First-principles data

formula & theory & remark & result \\
\hline
SiH$_{2}$F$_{2}$(ads) → SiHF$_{2}$(ads) + H(ads) on the Mo(110) surface & harmonic transition-state theory on rev-vdW-DF2 & this method missed its lab check on barriers; it probably has a faster way to split & log10 of the forward rate constant in s⁻¹ (200 °C) 12.9; log10 of the forward rate constant in s⁻¹ (300 °C) 12.9; log10 of the forward rate constant in s⁻¹ (400 °C) 12.9; log10 of the backward rate constant in s⁻¹ (300 °C, per site at unit coverages) 10.4; log10 of the reaction probability per collision from the gas (300 °C) 0.0 \\
CH$_{3}$NC(CH$_{3}$)O(ads) → CH$_{3}$C(O)NCH$_{2}$(ads) + H(ads) on the Ru(0001) surface & harmonic transition-state theory on rev-vdW-DF2 & this method missed its lab check on barriers & log10 of the forward rate constant in s⁻¹ (200 °C) 8.7; log10 of the forward rate constant in s⁻¹ (300 °C) 9.4; log10 of the forward rate constant in s⁻¹ (400 °C) 9.9; log10 of the backward rate constant in s⁻¹ (300 °C, per site at unit coverages) 5.8 \\